- cubic Si2Sr, under biaxial strain of +2.25% in the (001) plane: SevenNet-0 (machine-learned potential) lowest optical phonon at the zone centre (negative if imaginary) 39.76 cm⁻¹
- willemite-II Si3N4 in I-43d, -2% biaxial strain in the (001) plane: DFT-PBEsol lowest optical phonon at the zone centre (negative if imaginary) 266.7 cm⁻¹, mean electronic relative permittivity 4.723, long-wavelength refractive index (mean over directions) 2.173, birefringence (extraordinary less ordinary index) 0.014; vs observed: unstrained Si3N4 (amorphous): electronic permittivity 3.8, refractive index 2.05 (298 K)
- CuBiO2 in P4mm: MACE-MPA-0 (machine-learned potential) lowest optical phonon at the zone centre (negative if imaginary) 110.8 cm⁻¹
- Fe7Ni in P-6m2: MACE-MPA-0 (machine-learned potential) lowest optical phonon at the zone centre (negative if imaginary) 34.71 cm⁻¹
- As3BiGa4 in Pmm2, orthorhombic: GFN1-xTB (tight binding) lowest optical phonon at the zone centre (negative if imaginary) 17.97 cm⁻¹
- O6SnSr2Zr in P4mm, tetragonal: SevenNet-0 (machine-learned potential) lowest optical phonon at the zone centre (negative if imaginary) 28.23 cm⁻¹
- ordered AlTe0.25Se0.5S0.25 in P3m1, trigonal: PBE+D3(BJ) lowest optical phonon at the zone centre (negative if imaginary) 22.90 cm⁻¹
- S in P3121, trigonal: DFT-PBEsol lowest optical phonon at the zone centre (negative if imaginary) 112.4 cm⁻¹, mean electronic relative permittivity 5.789, long-wavelength refractive index (mean over directions) 2.406, birefringence (extraordinary less ordinary index) 0.869; vs observed: S (Fddd): refractive index 2.038 (native sulphur); S (rhombic, Fddd): size of the birefringence 0.29 (at 589 nm)
- Cl6Cs2InLi in Fm-3m, cubic: AM05 lowest optical phonon at the zone centre (negative if imaginary) 47.29 cm⁻¹
- InN6Sc4Y in Cm, monoclinic: DFT-PBEsol lowest optical phonon at the zone centre (negative if imaginary) 120.0 cm⁻¹
- O3TiY in P3m1, trigonal: SevenNet-0 (machine-learned potential) (remark: doubtful: it relaxed to a cell whose proportions differ from the given one's by over 8%) lowest optical phonon at the zone centre (negative if imaginary) 99.10 cm⁻¹
- N2RuTa in P-6m2, hexagonal: DFT-PBEsol lowest optical phonon at the zone centre (negative if imaginary) -173.2 cm⁻¹
- AlNbO4 in Pbcn, +1.2% biaxial strain in the (001) plane: DFT-PBEsol lowest optical phonon at the zone centre (negative if imaginary) 91.99 cm⁻¹, mean electronic relative permittivity 5.534, long-wavelength refractive index (mean over directions) 2.352
- zinc-blende BP in F-43m, +0.75% biaxial strain in the (001) plane: GFN1-xTB (tight binding) lowest optical phonon at the zone centre (negative if imaginary) 773.9 cm⁻¹
- AlBi2Sc in R3m, rhombohedral: PET-OMat-S (machine-learned potential) lowest optical phonon at the zone centre (negative if imaginary) 19.62 cm⁻¹
- HfSiTi in P63/mmc, hexagonal, under biaxial strain of +2.4% in the (0001) plane: PET-OMAD-S (machine-learned potential) lowest optical phonon at the zone centre (negative if imaginary) 103.3 cm⁻¹
- L10 FePd in P4/mmm, tetragonal, at 2.5 GPa: DFT-r2SCAN lowest optical phonon at the zone centre (negative if imaginary) 172.0 cm⁻¹
- Sb2Te3 in R-3m, rhombohedral, ε_biax = +2% in the (0001) plane, all other strains zero: PET-OMat-S+D3(BJ) (machine-learned potential) lowest optical phonon at the zone centre (negative if imaginary) 47.79 cm⁻¹
- NbW3Se8 in P-6m2, +2% biaxial strain in the (0001) plane: rVV10 lowest optical phonon at the zone centre (negative if imaginary) 13.50 cm⁻¹
- HfO6Pb2Sn in P4mm, tetragonal: MACE-MPA-0 (machine-learned potential) lowest optical phonon at the zone centre (negative if imaginary) -49.33 cm⁻¹
- Al2MoO6 in P42/mnm, tetragonal: DFT-r2SCAN lowest optical phonon at the zone centre (negative if imaginary) 89.86 cm⁻¹
- beta-AlLi in Fd-3m, cubic: TPSS (remark: doubtful: the pseudopotential, basis or grid may have caused an error) lowest optical phonon at the zone centre (negative if imaginary) -253.3 cm⁻¹
- ordered ZnTe0.5Se0.5 in P-4m2, tetragonal: DFT-PBE lowest optical phonon at the zone centre (negative if imaginary) 59.54 cm⁻¹
- GeS2 in P42/nmc, -4.5% biaxial strain in the (001) plane, other dimensions held: PBE+D3(BJ) lowest optical phonon at the zone centre (negative if imaginary) 46.90 cm⁻¹, mean electronic relative permittivity 6.682, long-wavelength refractive index (mean over directions) 2.585; vs observed: unstrained GeS2 (amorphous): refractive index 2.2 (at 589 nm)
- N2SiZn in R3m, rhombohedral, -2.25% uniaxial strain parallel to [11-20]: PET-OMAD-S (machine-learned potential) lowest optical phonon at the zone centre (negative if imaginary) 146.2 cm⁻¹
- CuInSe2 in P-4m2, +3% uniaxial strain along [001]: DFT-r2SCAN lowest optical phonon at the zone centre (negative if imaginary) 43.36 cm⁻¹
- CaSeO4 in I41/a: DFT-PBE lowest optical phonon at the zone centre (negative if imaginary) 136.7 cm⁻¹, mean electronic relative permittivity 3.312, long-wavelength refractive index (mean over directions) 1.820, birefringence (extraordinary less ordinary index) -0.030
- ordered Sn0.2Si0.8C in I-4m2, tetragonal: PET-MAD-S 1.6 (machine-learned potential) lowest optical phonon at the zone centre (negative if imaginary) 141.5 cm⁻¹
- CsH4LiO5S in Cm, monoclinic, under biaxial strain of -1.5% in the (001) plane: DFT-PBE lowest optical phonon at the zone centre (negative if imaginary) 43.68 cm⁻¹, mean electronic relative permittivity 2.439, long-wavelength refractive index (mean over directions) 1.562
- BiSbSe2Te, 2D slab: PET-OMat-S (machine-learned potential) lowest optical phonon at the zone centre (negative if imaginary) 43.35 cm⁻¹
- cubic CsPbF3 in Pm-3m, +1% biaxial strain in the (001) plane: DFT (LDA) lowest optical phonon at the zone centre (negative if imaginary) -76.15 cm⁻¹
- Cd2SSe in R3m, -2% biaxial strain in the (0001) plane: SevenNet-l3i5+D3(BJ) (machine-learned potential) lowest optical phonon at the zone centre (negative if imaginary) 27.87 cm⁻¹